Computed values

Q: What does r2SCAN meta-GGA give for TmAl₃C₃ in #194?
A: The volume per atom is 12.2 Å3/atom.